Calculated properties

We ran vdW-DF-cx on Al substituting for Sn (site 1 of 2) in Sn2GeSiO8 in Imm2 (1 in 8) and found that its computed widest gap near the Fermi level is 1.730 eV and its computed gap between filled and empty levels is 0.000 eV.
When B2Si13Sn15 in P1 (middle pair) is calculated with DFT-LDA (remark: doubtful), the computed widest gap near the Fermi level is 0.358 eV.
When silicon on a lattice site (Si_P) in a sheet of P (1 in every 32 substituted) is calculated with DFT-LDA (remark: doubtful), the computed widest gap near the Fermi level is 0.514 eV.
We ran r²SCAN on Si substituting for P (8-fold site) in Sr3P4 in Cc (1 in 16) and found that its computed widest gap near the Fermi level is 0.366 eV and its computed gap between filled and empty levels is 0.366 eV.
When a neutral missing germanium atom (v_Ge) (site 4 of 5) in GeC in P3m1, No. 156 (30-atom supercell) is calculated with GGA-PBEsol, the computed widest gap near the Fermi level is 1.099 eV and the computed gap between filled and empty levels is 0.000 eV.
We ran HSE06@PBE on a neutral missing tantalum atom (v_Ta) (site 1 of 2) in ordered Na₀.₅Li₀.₅TaO₃ in R3, No. 146 (40-atom supercell) (remark: doubtful) and found that its computed widest gap near the Fermi level is 2.867 eV.
When HfO₂ in P4₂/nmc, No. 137 (at a (001) biaxial strain of -3%) is calculated with HSE, the computed widest gap near the Fermi level is 6.373 eV and the computed gap between filled and empty levels is 6.373 eV. In experiments on unstrained HfO2 (monoclinic, P21/c), the band gap is 5.8 eV.
We ran GGA-PBE on Al4Sb3P in P-43m and found that its computed widest gap near the Fermi level is 0.781 eV and its computed gap between filled and empty levels is 0.781 eV.
We ran PBE+D3 on a neutral zinc-on-silicon antisite defect (Zn_Si) in Zn₂SiO₄ phase II (28-atom supercell) and found that its computed widest gap near the Fermi level is 2.215 eV and its computed gap between filled and empty levels is 0.000 eV. As measured, undoped Zn2SiO4 (willemite, R-3) has a band gap of 5.4 eV.
When an arsenic substitutional on selenium (As_Se) in antifluorite Li₂Se (1 in every 16 substituted) is calculated with GGA-PBE, the computed widest gap near the Fermi level is 2.451 eV and the computed gap between filled and empty levels is 0.000 eV.
We ran LAK on defect chalcopyrite ZnGa₂Te₄ in I-4, No. 82 and found that its computed widest gap near the Fermi level is 1.565 eV and its computed gap between filled and empty levels is 1.565 eV. Measurements on ZnGa2Te4 (I-4) find a band gap of 1.35 eV (defect chalcopyrite, 298 K, structure uncertain).
When a bismuth substitutional on cadmium (Bi_Cd) in ordered Zn₀.₅Cd₀.₅Te in P-4m2, No. 115 (25% Bi substitution) is calculated with GGA-PBE, the computed widest gap near the Fermi level is 0.296 eV and the computed gap between filled and empty levels is 0.000 eV.